formula; space group; system; method; nearest-neighbour distance d_NN of Zn (neighbour: Te), charge +2 [Å]; nearest-neighbour distance d_NN of Zn (neighbour: Mg), charge 0 [Å]
cubic CdMg3Te4; P-43m; zinc interstitial (Zn_i), ordered alloy; DD-RSH-CAM; 2.71; 2.82